## In₂Se₂S in C2/m, no. 12
r²SCAN+rVV10 results
remark: without LO-TO splitting
maximum zone-center phonon frequency (no LO-TO splitting): 321 cm⁻¹

## Sr₂GaSbS₅ in Cmc2₁, no. 36
r2SCAN results
remark: has imaginary modes; without LO-TO splitting
maximum zone-center phonon frequency (no LO-TO splitting): 383 cm⁻¹

## Ca₂YVO₆ in P2₁/c, no. 14
r2SCAN results
remark: without LO-TO splitting
maximum zone-center phonon frequency (no LO-TO splitting): 759 cm⁻¹

## Cr₂ZrO₈ in Pmn2₁, no. 31
r2SCAN results
remark: without LO-TO splitting
maximum zone-center phonon frequency (no LO-TO splitting): 1081 cm⁻¹

## SrAg(SO4)2 in P-1
r2SCAN results
remark: without LO-TO splitting
maximum zone-center phonon frequency (no LO-TO splitting): 1171 cm⁻¹

## Ba₂Ca₂Bi₂Se in I4/mmm, no. 139
r²SCAN+rVV10 results
remark: without LO-TO splitting
maximum zone-center phonon frequency (no LO-TO splitting): 336 cm⁻¹

## stillwellite-type SrBPO₅
r2SCAN results
remark: without LO-TO splitting
maximum zone-center phonon frequency (no LO-TO splitting): 1211 cm⁻¹

## MgZnNiTi₃O₉ in P3, no. 143
r²SCAN+U results
remark: without LO-TO splitting
maximum zone-center phonon frequency (no LO-TO splitting): 770 cm⁻¹

## CeHf₇O₁₆ in P1̄, no. 2
r2SCAN results
remark: without LO-TO splitting
maximum zone-center phonon frequency (no LO-TO splitting): 767 cm⁻¹

## ZrCuSiAs-type LaMnAsO
r2SCAN results
remark: without LO-TO splitting
maximum zone-center phonon frequency (no LO-TO splitting): 427 cm⁻¹

## GaSnMoO6 in P42nm
r²SCAN+U results
remark: without LO-TO splitting
maximum zone-center phonon frequency (no LO-TO splitting): 808 cm⁻¹

## full-Heusler Co₂TiSn
r2SCAN results
remark: without LO-TO splitting
maximum zone-center phonon frequency (no LO-TO splitting): 232 cm⁻¹

## Pb₃Ti₂O₇ in I4/mmm, no. 139
r2SCAN results
remark: has imaginary modes; without LO-TO splitting
maximum zone-center phonon frequency (no LO-TO splitting): 630 cm⁻¹

## Ag₃PO₄ in C2/c, no. 15
r2SCAN results
remark: without LO-TO splitting
maximum zone-center phonon frequency (no LO-TO splitting): 1014 cm⁻¹

## Li7SbO6 in R3
r2SCAN results
remark: without LO-TO splitting
maximum zone-center phonon frequency (no LO-TO splitting): 700 cm⁻¹

## CsVHP₃O₁₀ in C2/c, no. 15
r²SCAN+U results
remark: has imaginary modes; without LO-TO splitting
maximum zone-center phonon frequency (no LO-TO splitting): 1415 cm⁻¹

## Sb3AsS6 in Pmc21
r²SCAN+rVV10 results
remark: without LO-TO splitting
maximum zone-center phonon frequency (no LO-TO splitting): 368 cm⁻¹

## BaYAuSe3 in Cmcm
r²SCAN+rVV10 results
remark: has imaginary modes; without LO-TO splitting
maximum zone-center phonon frequency (no LO-TO splitting): 192 cm⁻¹

## CsGdS2 in R-3m
r²SCAN+rVV10 results
remark: without LO-TO splitting
maximum zone-center phonon frequency (no LO-TO splitting): 271 cm⁻¹

## ZnInAlSe₄ in I4̄, no. 82
r²SCAN+rVV10 results
remark: without LO-TO splitting
maximum zone-center phonon frequency (no LO-TO splitting): 367 cm⁻¹

## CuBS₂ in P2₁, no. 4
r2SCAN results
remark: without LO-TO splitting
maximum zone-center phonon frequency (no LO-TO splitting): 894 cm⁻¹

## tetragonal spinel CuCr₂O₄
r²SCAN+U results
remark: without LO-TO splitting
maximum zone-center phonon frequency (no LO-TO splitting): 639 cm⁻¹

## Ba₂MnF₆ in P3̄m1, no. 164
r²SCAN+U results
remark: has imaginary modes; without LO-TO splitting
maximum zone-center phonon frequency (no LO-TO splitting): 441 cm⁻¹

## TaMo2O8 in Cm
r²SCAN+U results
remark: without LO-TO splitting
maximum zone-center phonon frequency (no LO-TO splitting): 1028 cm⁻¹